Relaxed structures from a DFT study of Si on Se's site in free-standing monolayer 1T-HfSe2

They can include metastable forms and reference structures, such as a clean host or a free molecule. Learned potentials proposed many of the starting structures, and made any amorphous part.

A slab (Hf36Se71Si, charge +1, net moment 1 μB), relaxed in r2SCAN+rVV10:
108
Lattice="22.5286 0 0 -11.2643 19.5103 0 0 0 19" pbc="T T F"
Se 0.096 4.433 7.713
Se 20.696 0.999 7.787
Se 18.656 4.456 7.807
Se 16.866 1.09 7.904
Se 1.941 7.653 7.914
Se 11.288 17.172 7.917
Se 1.839 1.118 7.995
Se 5.612 1.102 8.047
Se 13.112 1.105 8.016
Se 3.775 4.371 7.978
Se 14.984 4.37 8.02
Se -1.9 7.626 7.963
Se 5.687 7.619 8.029
Se -0.003 10.867 8.011
Se 3.783 10.856 8.022
Se 1.874 14.098 8.026
Se 5.649 14.067 8.029
Se 3.74 17.337 7.985
Se 7.522 17.273 7.957
Se -0.023 17.354 8.039
Se 9.363 1.103 8.062
Se 7.495 4.344 8.071
Se 11.247 4.359 8.078
Se 9.406 7.596 8.102
Se 13.148 7.602 8.115
Se 16.878 7.616 8.063
Se -3.787 10.849 8.079
Se 7.546 10.841 8.077
Se 11.285 10.828 8.131
Se 15.023 10.829 8.135
Se -5.65 14.085 8.105
Se -1.898 14.102 8.058
Se 9.413 14.052 8.072
Se 13.152 14.057 8.113
Se -7.522 17.327 8.068
Se -3.773 17.355 8.065
Hf -1.893 3.284 9.006
Hf 11.25 19.267 9.273
Hf 1.843 3.328 9.439
Hf 0.053 6.536 9.375
Hf 7.486 19.508 9.413
Hf 15.009 0.004 9.519
Hf 16.909 3.245 9.486
Hf 3.757 6.52 9.515
Hf 18.764 6.498 9.498
Hf 5.613 16.263 9.531
Hf 3.734 0.021 9.579
Hf 7.492 0.014 9.618
Hf 11.253 0.01 9.598
Hf 5.621 3.269 9.619
Hf 9.383 3.258 9.631
Hf 13.148 3.253 9.596
Hf 7.509 6.513 9.638
Hf 15.014 6.494 9.647
Hf 5.624 9.747 9.609
Hf -1.858 9.761 9.567
Hf 1.891 9.78 9.553
Hf -3.742 13.012 9.635
Hf 0 13.016 9.589
Hf 3.753 13.019 9.584
Hf 7.49 12.972 9.627
Hf 9.33 16.187 9.597
Hf -5.622 16.27 9.627
Hf -1.88 16.27 9.616
Hf 1.867 16.266 9.574
Hf 11.26 6.5 9.666
Hf -5.611 9.749 9.686
Hf 13.148 9.743 9.705
Hf 9.393 9.751 9.674
Hf -7.49 12.977 9.687
Hf 11.266 12.987 9.689
Hf -9.341 16.197 9.654
Se 18.939 2.2 10.861
Se -1.7 5.199 10.986
Se 1.844 5.487 11.047
Se 5.679 18.469 11.045
Se 9.431 18.522 10.984
Se 3.615 2.217 11.087
Se 15.084 2.167 11.087
Se 5.582 5.439 11.146
Se 16.982 5.371 11.099
Se -3.69 8.591 11.141
Se 0.014 8.615 11.057
Se 3.734 8.674 11.124
Se 1.878 11.921 11.135
Se 3.764 15.2 11.123
Se 1.906 18.446 11.118
Se -9.51 18.501 11.063
Se 7.471 2.183 11.178
Se 11.272 2.168 11.164
Se 9.376 5.415 11.203
Se 13.166 5.393 11.195
Se 15.048 8.64 11.231
Se 7.485 8.672 11.197
Se 11.261 8.66 11.24
Se -5.603 11.919 11.231
Se -1.855 11.907 11.158
Se 5.616 11.938 11.17
Se 9.366 11.929 11.221
Se 13.15 11.924 11.25
Se -7.506 15.2 11.222
Se -3.753 15.191 11.185
Se 0.011 15.186 11.151
Se 7.487 15.213 11.152
Se 11.241 15.201 11.181
Se -1.886 18.444 11.164
Se -5.681 18.464 11.164
Si -0.322 3.207 11.287

A slab (Hf36Se71Si, charge +1, net moment 1 μB), relaxed in r2SCAN+rVV10:
108
Lattice="22.5286 0 0 -11.2643 19.5103 0 0 0 19" pbc="T T F"
Se 1.895 1.08 7.838
Se 20.63 1.08 7.837
Se 5.657 1.1 7.94
Se 16.869 1.1 7.94
Se -0.001 4.353 7.852
Se 3.833 4.381 7.894
Se 18.696 4.38 7.895
Se -1.903 7.601 7.945
Se 1.901 7.601 7.946
Se 11.263 17.241 7.881
Se -7.51 17.313 7.937
Se 7.508 17.312 7.938
Se 9.394 1.1 7.99
Se 13.132 1.1 7.99
Se 11.263 4.35 8.024
Se 7.527 4.352 8.005
Se 15 4.352 8.004
Se 5.653 7.594 8.006
Se 9.392 7.591 8.042
Se 13.134 7.591 8.041
Se 16.873 7.594 8.004
Se -3.773 10.837 7.991
Se -0.001 10.843 7.969
Se 3.772 10.836 7.993
Se 7.52 10.83 8.025
Se 11.263 10.83 8.04
Se 15.006 10.83 8.023
Se -5.643 14.074 7.989
Se -1.882 14.088 7.979
Se 1.88 14.087 7.98
Se 5.641 14.074 7.99
Se 9.39 14.065 8.001
Se 13.136 14.064 8.001
Se -3.751 17.34 7.965
Se -0.001 17.347 7.979
Se 3.749 17.34 7.965
Hf 1.943 3.295 9.307
Hf 20.583 3.292 9.311
Hf 11.263 19.43 9.274
Hf -7.497 19.501 9.444
Hf 7.494 19.502 9.442
Hf 5.653 3.245 9.53
Hf 16.872 3.247 9.53
Hf -3.763 6.525 9.532
Hf 0 6.522 9.453
Hf 3.764 6.526 9.535
Hf -1.876 9.764 9.522
Hf 1.874 9.764 9.522
Hf -3.753 13.008 9.543
Hf -0.001 13.01 9.534
Hf 3.75 13.009 9.544
Hf -9.372 16.241 9.525
Hf 9.37 16.242 9.527
Hf -5.624 16.256 9.516
Hf -1.875 16.256 9.531
Hf 1.873 16.257 9.532
Hf 5.622 16.256 9.517
Hf -3.749 19.503 9.519
Hf -0.001 19.507 9.543
Hf 3.748 19.503 9.519
Hf 9.391 3.251 9.571
Hf 13.134 3.251 9.571
Hf 7.516 6.506 9.591
Hf 11.264 6.506 9.605
Hf 15.012 6.507 9.59
Hf -5.636 9.76 9.571
Hf 5.635 9.761 9.574
Hf 9.389 9.753 9.606
Hf 13.138 9.754 9.604
Hf -7.507 13.002 9.57
Hf 7.506 13.002 9.571
Hf 11.263 12.999 9.588
Si -0.002 2.151 10.969
Se 3.674 2.17 10.993
Se 18.853 2.169 10.994
Se -1.844 5.35 10.998
Se 1.839 5.347 10.998
Se -9.436 18.496 10.982
Se 9.435 18.498 10.983
Se 7.484 2.154 11.099
Se 11.264 2.155 11.121
Se 15.043 2.154 11.099
Se 5.603 5.402 11.099
Se 9.379 5.406 11.146
Se 13.148 5.407 11.145
Se 16.923 5.402 11.098
Se -0.001 8.639 11.059
Se -3.733 8.656 11.101
Se 3.731 8.656 11.102
Se 7.495 8.671 11.146
Se 15.033 8.671 11.145
Se -5.623 11.929 11.12
Se -1.873 11.916 11.092
Se 1.871 11.916 11.092
Se 5.621 11.93 11.122
Se 9.38 11.937 11.144
Se 13.148 11.936 11.143
Se -7.513 15.203 11.095
Se -3.761 15.184 11.089
Se -0.001 15.175 11.091
Se 3.759 15.184 11.09
Se 7.511 15.204 11.097
Se 11.264 15.209 11.093
Se -5.664 18.443 11.052
Se -1.889 18.425 11.09
Se 1.887 18.425 11.09
Se 5.662 18.443 11.052
Se 11.264 8.671 11.163

A slab (Hf36Se71Si, charge +2), relaxed in HSE06:
108
Lattice="22.623 0 0 -11.3115 19.5921 0 0 0 19" pbc="T T F"
Se 0 4.474 7.576
Se 3.847 4.429 7.736
Se 18.776 4.43 7.736
Se 1.826 1.065 7.777
Se 20.797 1.066 7.777
Se -1.924 7.683 7.801
Se 1.923 7.683 7.801
Se 11.311 17.208 7.786
Se 5.657 1.1 7.873
Se 9.427 1.106 7.94
Se 13.196 1.106 7.94
Se 16.966 1.1 7.873
Se 7.548 4.374 7.942
Se 15.075 4.374 7.942
Se 5.717 7.658 7.902
Se 16.906 7.658 7.903
Se -3.806 10.906 7.935
Se 0 10.922 7.89
Se 3.805 10.906 7.935
Se -1.892 14.164 7.937
Se 1.892 14.164 7.937
Se -7.556 17.37 7.898
Se -3.773 17.418 7.922
Se 0 17.428 7.939
Se 3.773 17.418 7.922
Se 7.556 17.37 7.898
Se 11.312 4.373 7.978
Se 9.435 7.626 8.008
Se 13.188 7.626 8.008
Se 7.561 10.873 7.997
Se 11.311 10.864 8.031
Se 15.061 10.873 7.996
Se -5.677 14.136 7.96
Se 5.677 14.136 7.96
Se 9.434 14.095 7.982
Se 13.188 14.096 7.982
Hf -1.918 3.35 9.046
Hf 1.917 3.35 9.044
Hf 11.312 19.302 9.141
Hf 0 6.571 9.234
Hf 3.83 6.598 9.317
Hf 18.794 6.597 9.319
Hf 5.66 3.264 9.446
Hf 16.961 3.265 9.446
Hf -1.88 9.828 9.434
Hf 1.879 9.828 9.434
Hf -7.547 19.587 9.378
Hf 7.546 19.587 9.377
Hf 7.534 0.002 9.465
Hf 11.311 0.003 9.499
Hf 15.089 0.001 9.465
Hf 9.428 3.261 9.512
Hf 13.194 3.261 9.513
Hf 7.561 6.526 9.547
Hf 15.062 6.527 9.547
Hf -5.656 9.822 9.537
Hf 5.656 9.823 9.538
Hf -3.759 13.078 9.499
Hf 0 13.082 9.485
Hf 3.759 13.078 9.499
Hf -9.375 16.242 9.512
Hf 9.374 16.243 9.512
Hf -5.64 16.332 9.474
Hf -1.882 16.34 9.497
Hf 1.881 16.339 9.497
Hf 5.64 16.331 9.474
Hf 11.312 6.529 9.571
Hf 9.428 9.785 9.596
Hf 13.194 9.786 9.596
Hf -7.527 13.036 9.551
Hf 7.527 13.036 9.552
Hf 11.311 13.029 9.592
Se 3.559 2.244 10.838
Se 19.064 2.243 10.838
Se -1.778 5.34 10.891
Se 1.777 5.338 10.89
Se 0 8.638 10.927
Se -9.516 18.574 10.903
Se 9.516 18.574 10.903
Se 7.473 2.185 11.032
Se 15.15 2.185 11.033
Se 5.555 5.442 10.985
Se 17.067 5.442 10.986
Se -3.724 8.644 10.994
Se 3.724 8.643 10.993
Se -1.875 11.956 11.036
Se 1.875 11.956 11.036
Se -5.719 18.548 10.998
Se -1.909 18.524 11.045
Se 1.909 18.524 11.045
Se 5.719 18.548 10.998
Se 11.311 2.177 11.069
Se 9.403 5.421 11.103
Se 13.219 5.421 11.103
Se 7.506 8.69 11.108
Se 11.311 8.69 11.147
Se 15.117 8.691 11.108
Se -5.629 11.973 11.096
Se 5.629 11.973 11.096
Se 9.408 11.973 11.137
Se 13.214 11.973 11.137
Se 0 15.248 11.053
Se -7.53 15.262 11.082
Se -3.779 15.259 11.053
Se 3.779 15.259 11.053
Se 7.529 15.262 11.082
Se 11.311 15.261 11.072
Si 0 3.695 11.424

A slab (Hf36Se71Si, charge +1, net moment 3 μB), relaxed in HSE06:
108
Lattice="22.623 0 0 -11.3115 19.5921 0 0 0 19" pbc="T T F"
Se 1.892 1.088 7.854
Se 5.681 1.104 7.942
Se 16.943 1.104 7.948
Se 20.73 1.089 7.857
Se 0 4.363 7.865
Se 3.86 4.407 7.888
Se 18.764 4.407 7.894
Se 11.312 17.313 7.874
Se -7.538 17.389 7.936
Se 7.539 17.39 7.939
Se 9.436 1.101 7.991
Se 13.19 1.102 7.994
Se 7.561 4.367 7.998
Se 11.314 4.363 8.016
Se 15.066 4.367 8.004
Se -1.908 7.632 7.956
Se 1.908 7.633 7.953
Se 5.676 7.627 7.999
Se 9.433 7.619 8.025
Se 13.194 7.619 8.028
Se 16.949 7.626 8.004
Se -3.782 10.882 7.995
Se 0 10.888 7.978
Se 3.783 10.883 7.993
Se 7.549 10.876 8.009
Se 11.313 10.874 8.019
Se 15.076 10.875 8.011
Se -5.659 14.135 7.985
Se -1.885 14.147 7.985
Se 1.887 14.147 7.986
Se 5.661 14.136 7.986
Se 9.428 14.126 7.986
Se 13.197 14.125 7.985
Se -3.762 17.413 7.967
Se 0.001 17.418 7.985
Se 3.765 17.413 7.97
Hf 1.981 3.321 9.297
Hf 20.643 3.32 9.3
Hf 11.312 19.482 9.286
Hf -7.528 19.584 9.448
Hf 5.69 3.26 9.532
Hf 16.934 3.261 9.539
Hf 0.001 6.546 9.465
Hf -3.783 6.562 9.543
Hf 3.786 6.562 9.537
Hf -1.881 9.805 9.532
Hf 1.883 9.805 9.529
Hf -3.766 13.063 9.545
Hf 0.001 13.065 9.544
Hf 3.768 13.063 9.545
Hf -9.406 16.299 9.519
Hf -5.646 16.324 9.515
Hf -1.881 16.324 9.539
Hf 1.883 16.324 9.54
Hf 5.647 16.324 9.518
Hf 9.407 16.3 9.52
Hf -3.763 19.584 9.52
Hf 0.001 19.588 9.547
Hf 3.765 19.584 9.524
Hf 7.529 19.585 9.452
Hf 9.436 3.265 9.567
Hf 13.188 3.265 9.571
Hf 7.551 6.535 9.58
Hf 11.313 6.534 9.591
Hf 15.075 6.535 9.586
Hf -5.66 9.804 9.569
Hf 5.662 9.804 9.565
Hf 9.43 9.794 9.584
Hf 13.194 9.794 9.586
Hf -7.536 13.053 9.557
Hf 7.538 13.053 9.557
Hf 11.312 13.051 9.567
Si 0.003 2.171 11.026
Se 3.692 2.184 10.993
Se 18.934 2.183 10.998
Se -1.853 5.366 11.003
Se 1.857 5.366 11.001
Se -9.475 18.565 10.985
Se 9.478 18.564 10.987
Se 7.521 2.165 11.1
Se 11.311 2.167 11.123
Se 15.103 2.164 11.106
Se 5.635 5.428 11.097
Se 9.422 5.433 11.137
Se 13.201 5.433 11.14
Se 16.99 5.428 11.103
Se -3.752 8.696 11.109
Se 0.002 8.673 11.069
Se 3.755 8.695 11.105
Se 7.534 8.709 11.134
Se 11.312 8.71 11.146
Se 15.091 8.71 11.138
Se -5.65 11.98 11.118
Se -1.882 11.966 11.1
Se 1.884 11.966 11.1
Se 5.652 11.979 11.117
Se 9.423 11.983 11.126
Se 13.201 11.984 11.127
Se -3.778 15.248 11.093
Se 0 15.24 11.101
Se 3.779 15.247 11.094
Se -7.544 15.262 11.091
Se 7.546 15.261 11.092
Se 11.313 15.264 11.082
Se -5.688 18.519 11.053
Se -1.896 18.504 11.095
Se 1.896 18.504 11.097
Se 5.689 18.519 11.058

A slab (Hf36Se71Si, charge +1, net moment 1 μB), relaxed in HSE06:
108
Lattice="22.623 0 0 -11.3115 19.5921 0 0 0 19" pbc="T T F"
Se -0.001 4.462 7.592
Se 1.819 1.075 7.791
Se 20.802 1.074 7.785
Se 3.838 4.428 7.767
Se 18.78 4.429 7.757
Se -1.921 7.678 7.799
Se 1.918 7.676 7.802
Se 11.312 17.207 7.774
Se 5.65 1.101 7.878
Se 9.419 1.102 7.939
Se 13.193 1.102 7.933
Se 16.967 1.101 7.866
Se 7.536 4.361 7.946
Se 15.078 4.364 7.938
Se 5.693 7.641 7.908
Se 16.924 7.645 7.905
Se -3.803 10.897 7.93
Se -0.003 10.914 7.893
Se 3.796 10.894 7.926
Se -5.674 14.133 7.946
Se 5.669 14.13 7.935
Se -1.895 14.16 7.928
Se 1.886 14.159 7.922
Se -7.556 17.371 7.895
Se -3.777 17.419 7.92
Se -0.006 17.424 7.932
Se 3.768 17.418 7.909
Se 7.553 17.371 7.884
Se 11.306 4.366 7.972
Se 9.425 7.612 7.993
Se 13.19 7.614 7.991
Se 7.555 10.862 7.976
Se 11.309 10.852 8.005
Se 15.063 10.865 7.981
Se 9.43 14.092 7.951
Se 13.191 14.094 7.957
Hf -1.907 3.356 9.074
Hf 1.901 3.356 9.082
Hf 11.309 19.289 9.143
Hf -3.798 6.581 9.347
Hf -0.003 6.57 9.26
Hf 18.859 -0.002 9.374
Hf 3.791 6.58 9.354
Hf -1.88 9.809 9.44
Hf 1.875 9.81 9.44
Hf -7.552 19.59 9.384
Hf 5.648 3.266 9.466
Hf 9.421 3.258 9.511
Hf 13.197 3.258 9.505
Hf 16.969 3.266 9.453
Hf 7.543 6.525 9.539
Hf 15.074 6.525 9.534
Hf -5.645 9.8 9.525
Hf 5.64 9.8 9.523
Hf 7.514 13.019 9.523
Hf 15.104 13.019 9.531
Hf -3.76 13.063 9.494
Hf -0.003 13.068 9.48
Hf 3.754 13.064 9.485
Hf 9.367 16.23 9.486
Hf 13.25 16.23 9.494
Hf -5.644 16.323 9.468
Hf -1.885 16.329 9.493
Hf 1.88 16.329 9.486
Hf 5.639 16.323 9.454
Hf -3.787 19.59 9.47
Hf -0.003 19.59 9.494
Hf 3.781 19.59 9.458
Hf 11.308 6.523 9.557
Hf 9.422 9.78 9.569
Hf 13.196 9.78 9.57
Hf 11.309 13.023 9.558
Se 19.053 2.229 10.846
Se 3.561 2.23 10.857
Se -1.778 5.357 10.926
Se 1.77 5.36 10.933
Se -0.003 8.651 10.942
Se -9.521 18.56 10.903
Se 9.511 18.56 10.898
Se 7.477 2.183 11.039
Se 15.142 2.181 11.028
Se 5.557 5.441 11.007
Se 17.061 5.438 10.998
Se -3.728 8.659 11.006
Se 3.723 8.662 11.008
Se -1.877 11.958 11.037
Se 1.875 11.96 11.034
Se 0 15.247 11.044
Se 11.306 15.247 11.047
Se -3.781 15.254 11.046
Se 3.778 15.255 11.035
Se -5.721 18.538 11.001
Se -1.909 18.519 11.042
Se 1.908 18.518 11.035
Se 5.715 18.537 10.988
Se 11.311 2.172 11.062
Se 9.402 5.424 11.095
Se 13.217 5.422 11.091
Se 7.505 8.691 11.095
Se 11.308 8.691 11.124
Se 15.111 8.688 11.094
Se -5.634 11.97 11.087
Se 5.628 11.973 11.08
Se 9.406 11.969 11.109
Se 13.209 11.968 11.112
Se -7.534 15.254 11.068
Se 7.526 15.255 11.058
Si -0.002 3.676 11.408

A slab (Hf36Se71Si, charge +1, net moment 1 μB), relaxed in HSE06:
108
Lattice="22.623 0 0 -11.3115 19.5921 0 0 0 19" pbc="T T F"
Se 1.895 1.066 7.822
Se 20.726 1.077 7.845
Se -0.011 4.369 7.816
Se 5.685 1.102 7.938
Se 16.941 1.102 7.948
Se 3.882 4.415 7.857
Se 18.761 4.403 7.881
Se -1.916 7.637 7.931
Se 1.915 7.637 7.928
Se 11.312 17.311 7.893
Se -7.542 17.38 7.944
Se 7.543 17.383 7.949
Se 9.437 1.107 7.999
Se 13.189 1.106 8.002
Se 7.568 4.372 8.009
Se 11.313 4.37 8.039
Se 15.061 4.37 8.013
Se 5.688 7.632 8.006
Se 16.938 7.629 8.008
Se -3.793 10.885 7.994
Se 0 10.892 7.963
Se 3.794 10.885 7.993
Se 7.559 10.877 8.038
Se 15.066 10.877 8.037
Se -5.668 14.134 8
Se -1.891 14.149 7.984
Se 1.891 14.149 7.984
Se 5.67 14.134 8.001
Se 9.433 14.122 8.018
Se 13.191 14.121 8.016
Se -3.767 17.411 7.972
Se 0 17.421 7.987
Se 3.768 17.413 7.975
Se 9.437 7.625 8.057
Se 13.188 7.624 8.057
Se 11.312 10.875 8.06
Hf 1.978 3.317 9.222
Hf 20.651 3.312 9.281
Hf 11.309 19.497 9.297
Hf 0.002 6.546 9.429
Hf -7.528 19.585 9.44
Hf 5.686 3.26 9.526
Hf 16.937 3.261 9.535
Hf -3.779 6.558 9.525
Hf 3.781 6.558 9.52
Hf -1.882 9.805 9.515
Hf 1.883 9.805 9.513
Hf 0 13.065 9.536
Hf -9.408 16.305 9.538
Hf -5.647 16.324 9.527
Hf -1.882 16.324 9.54
Hf 1.882 16.324 9.541
Hf 5.647 16.323 9.53
Hf 9.41 16.303 9.541
Hf -3.764 19.584 9.522
Hf 3.764 19.584 9.528
Hf 7.526 19.582 9.452
Hf 9.435 3.265 9.584
Hf 13.189 3.265 9.585
Hf 7.549 6.535 9.6
Hf 11.312 6.534 9.624
Hf 15.076 6.535 9.601
Hf -5.659 9.803 9.579
Hf 5.66 9.802 9.579
Hf 9.429 9.794 9.624
Hf 13.195 9.794 9.623
Hf -7.537 13.054 9.585
Hf -3.767 13.063 9.55
Hf 3.768 13.063 9.55
Hf 7.538 13.054 9.587
Hf 11.312 13.053 9.608
Hf 0 19.587 9.554
Si 0.031 2.186 10.971
Se 3.665 2.193 10.963
Se 18.947 2.187 10.99
Se 1.846 5.349 10.956
Se -1.843 5.364 10.977
Se 0.002 8.664 11.045
Se -9.472 18.578 10.992
Se 9.475 18.575 10.996
Se 7.509 2.164 11.105
Se 11.312 2.163 11.136
Se 15.112 2.164 11.11
Se 5.619 5.423 11.095
Se 17.003 5.426 11.101
Se -3.742 8.689 11.1
Se 3.742 8.687 11.098
Se -5.642 11.977 11.132
Se -1.877 11.96 11.093
Se 1.878 11.959 11.092
Se 5.642 11.977 11.133
Se -3.775 15.247 11.099
Se 0 15.236 11.099
Se 3.775 15.246 11.1
Se -7.542 15.268 11.11
Se 7.542 15.268 11.113
Se 11.313 15.275 11.11
Se -5.691 18.526 11.056
Se -1.898 18.503 11.099
Se 1.896 18.502 11.101
Se 5.689 18.523 11.063
Se 9.416 5.428 11.16
Se 13.208 5.429 11.161
Se 7.522 8.705 11.159
Se 11.312 8.707 11.184
Se 15.102 8.706 11.159
Se 9.419 11.986 11.164
Se 13.206 11.986 11.164

A slab (Hf36Se71Si, net moment 2 μB), relaxed in HSE06:
108
Lattice="22.623 0 0 -11.3115 19.5921 0 0 0 19" pbc="T T F"
Se 1.895 1.077 7.927
Se 20.754 1.081 7.92
Se 0.013 4.404 7.875
Se 18.802 4.402 7.904
Se -1.893 7.649 7.938
Se 11.321 17.328 7.927
Se 5.659 1.093 7.983
Se 9.427 1.096 7.996
Se 13.197 1.097 7.99
Se 16.969 1.097 7.963
Se 3.777 4.366 7.967
Se 7.529 4.352 8.009
Se 11.305 4.353 8.006
Se 15.075 4.356 7.984
Se 1.901 7.639 7.964
Se 5.654 7.615 8.005
Se 9.416 7.609 8.013
Se 13.182 7.613 7.998
Se 16.943 7.636 7.968
Se -3.778 10.896 7.969
Se 0.006 10.899 7.971
Se 3.781 10.889 7.99
Se 7.539 10.873 8.004
Se 11.302 10.867 7.998
Se 15.071 10.877 7.985
Se -5.656 14.146 7.975
Se 5.663 14.145 7.988
Se 9.422 14.125 7.985
Se 13.199 14.117 7.977
Se -1.883 14.157 7.979
Se 1.893 14.157 7.983
Se -7.533 17.403 7.959
Se -3.766 17.419 7.98
Se 0.005 17.424 7.986
Se 3.776 17.419 7.978
Se 7.55 17.403 7.961
Hf -1.893 3.323 9.382
Hf 11.334 19.528 9.428
Hf 7.539 -0.001 9.543
Hf 11.315 0.003 9.549
Hf 15.093 0.004 9.531
Hf 18.869 0.002 9.496
Hf 1.849 3.271 9.45
Hf 16.975 3.275 9.523
Hf -3.764 6.545 9.499
Hf 3.752 6.528 9.548
Hf 15.084 6.537 9.542
Hf -0.007 6.553 9.488
Hf -5.657 9.798 9.533
Hf -1.888 9.81 9.518
Hf 1.884 9.805 9.534
Hf 11.314 13.049 9.545
Hf -3.771 13.064 9.535
Hf 0.002 13.07 9.534
Hf 3.774 13.065 9.547
Hf 15.081 13.058 9.539
Hf -9.421 16.314 9.521
Hf -5.655 16.32 9.529
Hf -1.883 16.33 9.539
Hf 1.89 16.332 9.54
Hf 5.664 16.33 9.532
Hf 9.433 16.315 9.529
Hf -7.542 19.577 9.522
Hf 5.632 3.256 9.558
Hf 9.416 3.265 9.564
Hf 13.197 3.268 9.555
Hf 7.529 6.525 9.572
Hf 11.308 6.529 9.568
Hf 5.651 9.792 9.561
Hf 9.422 9.789 9.567
Hf 13.196 9.792 9.552
Hf 7.543 13.057 9.554
Si -0.063 2.116 11.007
Se 18.932 2.197 11.032
Se -1.885 5.447 11.027
Se 3.702 2.174 11.065
Se 7.523 2.17 11.111
Se 11.316 2.175 11.113
Se 15.111 2.181 11.092
Se 1.84 5.417 11.058
Se 5.628 5.433 11.113
Se 9.419 5.436 11.125
Se 13.205 5.441 11.112
Se 16.987 5.445 11.077
Se -3.765 8.71 11.075
Se -0.009 8.706 11.072
Se 3.752 8.705 11.105
Se 7.531 8.704 11.125
Se 11.313 8.705 11.121
Se 15.089 8.706 11.103
Se -5.651 11.972 11.094
Se -1.883 11.975 11.088
Se 1.883 11.978 11.097
Se 5.651 11.975 11.111
Se 9.427 11.972 11.114
Se 13.199 11.969 11.106
Se -7.535 15.231 11.089
Se -3.77 15.241 11.093
Se 0.004 15.244 11.096
Se 3.78 15.249 11.096
Se 7.547 15.246 11.096
Se 11.316 15.235 11.089
Se -9.423 18.482 11.056
Se -5.666 18.5 11.088
Se -1.886 18.504 11.101
Se 1.899 18.51 11.097
Se 5.682 18.518 11.076
Se 9.446 18.52 11.05

A slab (Hf36Se71Si), relaxed in HSE06:
108
Lattice="22.623 0 0 -11.3115 19.5921 0 0 0 19" pbc="T T F"
Se 1.901 1.071 7.904
Se 20.751 1.088 7.925
Se 0.002 4.405 7.872
Se 18.804 4.401 7.915
Se -1.895 7.647 7.939
Se 11.321 17.321 7.916
Se 5.662 1.096 7.974
Se 9.428 1.098 7.993
Se 13.198 1.098 7.989
Se 16.971 1.1 7.965
Se 3.781 4.369 7.957
Se 7.529 4.353 8.009
Se 11.305 4.354 8.008
Se 15.077 4.356 7.988
Se 1.899 7.639 7.96
Se 5.657 7.616 8.005
Se 9.416 7.609 8.017
Se 13.183 7.612 8.002
Se 16.943 7.634 7.972
Se -3.779 10.894 7.967
Se 0.006 10.897 7.966
Se 3.782 10.888 7.988
Se 7.54 10.873 8.007
Se 11.302 10.865 8.001
Se 15.07 10.875 7.986
Se -5.658 14.143 7.972
Se 5.664 14.145 7.987
Se 9.422 14.123 7.985
Se 13.198 14.114 7.975
Se -1.883 14.156 7.973
Se 1.895 14.156 7.978
Se -7.534 17.398 7.951
Se -3.766 17.419 7.974
Se 0.006 17.424 7.98
Se 3.778 17.42 7.975
Se 7.55 17.405 7.96
Hf -1.892 3.322 9.395
Hf 1.847 3.265 9.427
Hf 11.336 19.526 9.412
Hf 7.538 -0.002 9.536
Hf 11.315 0.002 9.545
Hf 15.093 0.004 9.53
Hf 18.867 0.001 9.5
Hf 16.976 3.275 9.531
Hf -3.764 6.546 9.506
Hf 3.748 6.526 9.544
Hf 15.084 6.536 9.547
Hf -0.006 6.552 9.489
Hf -5.657 9.798 9.534
Hf -1.888 9.809 9.514
Hf 1.884 9.805 9.531
Hf 11.313 13.049 9.546
Hf -3.771 13.063 9.53
Hf 0.003 13.069 9.528
Hf 3.774 13.064 9.544
Hf 15.081 13.057 9.539
Hf -5.655 16.319 9.523
Hf -1.883 16.33 9.531
Hf 1.891 16.332 9.534
Hf 5.664 16.329 9.531
Hf 9.435 16.316 9.525
Hf 13.202 16.313 9.516
Hf -7.541 19.577 9.505
Hf 5.63 3.256 9.555
Hf 9.416 3.265 9.564
Hf 13.197 3.268 9.556
Hf 7.528 6.526 9.574
Hf 11.307 6.528 9.572
Hf 5.65 9.791 9.562
Hf 9.421 9.788 9.571
Hf 13.196 9.792 9.556
Hf 7.544 13.057 9.556
Si -0.05 2.117 10.985
Se 18.928 2.194 11.039
Se 1.843 5.413 11.048
Se -1.883 5.451 11.033
Se -9.423 18.487 11.046
Se 9.452 18.519 11.045
Se 3.692 2.17 11.053
Se 7.52 2.168 11.107
Se 11.314 2.173 11.111
Se 15.108 2.178 11.095
Se 5.624 5.431 11.112
Se 9.417 5.434 11.127
Se 13.205 5.44 11.115
Se 16.986 5.446 11.083
Se -3.764 8.714 11.077
Se -0.008 8.708 11.07
Se 3.751 8.703 11.102
Se 7.529 8.704 11.128
Se 11.312 8.705 11.125
Se 15.09 8.707 11.106
Se -5.649 11.973 11.092
Se -1.882 11.977 11.083
Se 1.881 11.979 11.092
Se 5.65 11.976 11.112
Se 9.427 11.972 11.117
Se 13.2 11.97 11.107
Se -7.536 15.234 11.085
Se -3.77 15.242 11.086
Se 0.004 15.244 11.089
Se 3.779 15.249 11.093
Se 7.548 15.247 11.095
Se 11.317 15.237 11.087
Se -5.669 18.501 11.079
Se -1.887 18.503 11.095
Se 1.899 18.508 11.093
Se 5.681 18.517 11.077
